Simulation summary

crystal; space group; theory; PBEsol average force constant of copper [N/m]
KTb2CuS4; Cmcm; PBEsol, harmonic; 73